Computed values

According to r²SCAN, ZnAl₃O₅ (zinc aluminum oxide) (P2₁/c) has a mean atomic volume of 9.2 Å3/atom.

According to HSE06, Ba₃YInSb₄ (barium yttrium indium antimonide) (Pnma) has a mean atomic volume of 38.1 Å3/atom.

At the r2SCAN+rVV10 level, Mg5CrAs4 (P-3m1) shows a mean atomic volume of 20.6 Å3/atom.

According to r²SCAN, BaAg₂SiS₄ (I4̄2m) has a mean atomic volume of 23.1 Å3/atom.

At the r²SCAN level, YAl3O6 (C2/c) shows a mean atomic volume of 10.7 Å3/atom.

At the r²SCAN level, intermetallic La₅Fe₂Ga (I4/mcm) shows a mean atomic volume of 28.0 Å3/atom.

According to r²SCAN, SrYSnSb₃ (strontium yttrium tin antimonide) (Pm) has a mean atomic volume of 32.6 Å3/atom.

At the r²SCAN level, Al6ON3 (P3m1) shows a mean atomic volume of 13.1 Å3/atom.

According to r²SCAN, ordered CdSn₀.₅Si₀.₅P₂ (I4̄) has a mean atomic volume of 23.3 Å3/atom.

At the SCAN level, Ba₂BeP₂ (barium beryllium phosphide) (Ibam) shows a mean atomic volume of 26.8 Å3/atom.

At the r2SCAN+rVV10 level, SrCr₂Te₄ (strontium chromium telluride) (Imma) shows a mean atomic volume of 29.6 Å3/atom.

According to r2SCAN+rVV10, NiSb₂Te₅ (I4/mmm) has a mean atomic volume of 27.3 Å3/atom.

According to r²SCAN, MgMn3Ni3Rh (R-3m) has a mean atomic volume of 13.0 Å3/atom.

According to r²SCAN, BaTi₂PdAs₄ (barium titanium palladium arsenide) (Pbcm) has a mean atomic volume of 21.9 Å3/atom.

At the r²SCAN level, intermetallic Ta₉Ir₂Cu (P3̄c1) shows a mean atomic volume of 16.9 Å3/atom.

At the r²SCAN level, RbTiF₄ (rubidium titanium fluoride) (P4/nmm) shows a mean atomic volume of 15.8 Å3/atom.

According to r²SCAN, Sr₃Y₂P₄ (strontium yttrium phosphide) (Immm) has a mean atomic volume of 29.9 Å3/atom.

According to r²SCAN, Pt₂Au₂IrO₅ (platinum gold iridium oxide) (Pmn2₁) (spin-unpolarized) has a mean atomic volume of 12.4 Å3/atom.

At the r²SCAN level, WMnB (tungsten manganese boride) (Cmcm) shows a mean atomic volume of 11.5 Å3/atom.

According to r2SCAN+rVV10, CsPbVSe₄ (cesium lead vanadium selenide) (P1̄) has a mean atomic volume of 32.4 Å3/atom.

At the r²SCAN level, MnP₂ (manganese diphosphide) (Pnnm) shows a mean atomic volume of 13.6 Å3/atom.

At the r2SCAN+U+rVV10 level, MnGeTeO₆ (P312) shows a mean atomic volume of 11.2 Å3/atom.

According to r²SCAN, Ti₃B₂ (titanium boride) (Pmn2₁) has a mean atomic volume of 12.0 Å3/atom.

According to r²SCAN, CeRuB₄ (cerium ruthenium boride) (P4/mmm) has a mean atomic volume of 11.1 Å3/atom.